CoIrGe2Si2 in #166 | optB88-vdW | density of states N(E) averaged over approximately E_F ± 0.2 eV: 0.374 states/eV per atom
Na3Ba3As2Bi in #189, under 3 GPa pressure | BEEF-vdW | CBM effective mass: 0.23 m_0
CdLaPO in #166 | HSE | theoretical band-gap energy: 2.14 eV
C20H17ClN2O4 in #1, under 3 GPa pressure | HSE06+D3(BJ) | theoretical band-gap energy: 3.90 eV
AlFeMn in #107 | SevenNet-l3i5 (machine-learned potential) (remark: doubtful: it relaxed to a cell whose proportions differ from the given one's by over 8%) | formation enthalpy: -0.25 eV per atom
GaNi2Y in #194, (0001) plane strained biaxially by -3% | GGA-PBEsol | density of states N(E) averaged over approximately E_F ± 0.2 eV: 0.578 states/eV per atom | energy relative to the unstrained structure: 25.71 meV atom⁻¹ | ⟨σ_∥⟩ (tension positive): -8.483 GPa
Hg2ZnSSe2 in #156, under 6 GPa pressure | CHGNet 0.3.0 (machine-learned potential) | average volume per atom: 20.2 Å³/atom
pyrochlore In2Si2O7, under +1.8% shear between [001] and [110] | HSE | theoretical E_g^dir: 4.308 eV | energy relative to the unstrained structure: 0.843 meV atom⁻¹ | σ_shear: 1.561 GPa